Computed values

Task: estimate the unimolecular rate theory on ωB97M(2)//PBE0-D3(BJ) result for gaseous Co(EtCp)2 (10 Pa in 100 Pa of N2) (remark: the same calculation in ωB97M-V missed its lab check on main-group rates; far from the other functionals; a ground state's spin is unsure).
Answer: log10(k_max / s⁻¹) for total one-step unimolecular decomposition at 100 °C, with k_max an upper bound -7.1, log10(k_max / s⁻¹) for total one-step unimolecular decomposition at 200 °C, with k_max an upper bound -1.8, log10(k_max / s⁻¹) for total one-step unimolecular decomposition at 300 °C, with k_max an upper bound 1.6, log10(k_max / s⁻¹) for total one-step unimolecular decomposition at 400 °C, with k_max an upper bound 4.0 and lower-limit temperature for total one-step unimolecular decomposition at 0.01 s⁻¹ 195 °C

Task: estimate the unimolecular rate theory on PBE0-D3(BJ) result for gaseous CH2CHCHCHCCH (10 Pa in 100 Pa of N2) (remark: the same calculation in ωB97M-V missed its lab check on main-group rates; faster routes may be missing).
Answer: log10(k_max / s⁻¹) for total one-step unimolecular decomposition at 100 °C, with k_max an upper bound -36.0, log10(k_max / s⁻¹) for total one-step unimolecular decomposition at 200 °C, with k_max an upper bound -24.8, log10(k_max / s⁻¹) for total one-step unimolecular decomposition at 300 °C, with k_max an upper bound -17.5, log10(k_max / s⁻¹) for total one-step unimolecular decomposition at 400 °C, with k_max an upper bound -12.3 and lower-limit temperature for total one-step unimolecular decomposition at 0.01 s⁻¹ 755 °C

Q: What does unimolecular rate theory on PBE0-D3(BJ) give for gaseous Sc(MeCp)3 (10 Pa in 100 Pa of N2) (remark: the same calculation in ωB97M-V missed its lab check on main-group rates; faster routes may be missing)?
A: The log10(k_max / s⁻¹) for total one-step unimolecular decomposition at 100 °C, with k_max an upper bound is -10.6, the log10(k_max / s⁻¹) for total one-step unimolecular decomposition at 200 °C, with k_max an upper bound is -5.7, the log10(k_max / s⁻¹) for total one-step unimolecular decomposition at 300 °C, with k_max an upper bound is -2.4, the log10(k_max / s⁻¹) for total one-step unimolecular decomposition at 400 °C, with k_max an upper bound is -0.1 and the lower-limit temperature for total one-step unimolecular decomposition at 0.01 s⁻¹ is 315 °C.

Q: What does unimolecular rate theory on ωB97M-V//PBE0-D3(BJ) give for gaseous Rh(acac)(cod) (10 Pa in 100 Pa of N2, acac: acetylacetonate, cod: 1,5-cyclooctadiene) (remark: this method missed its lab check on main-group rates; faster routes may be missing)?
A: The log10(k_max / s⁻¹) for total one-step unimolecular decomposition at 100 °C, with k_max an upper bound is -21.2, the log10(k_max / s⁻¹) for total one-step unimolecular decomposition at 200 °C, with k_max an upper bound is -12.1, the log10(k_max / s⁻¹) for total one-step unimolecular decomposition at 300 °C, with k_max an upper bound is -6.2, the log10(k_max / s⁻¹) for total one-step unimolecular decomposition at 400 °C, with k_max an upper bound is -2.0 and the lower-limit temperature for total one-step unimolecular decomposition at 0.01 s⁻¹ is 405 °C.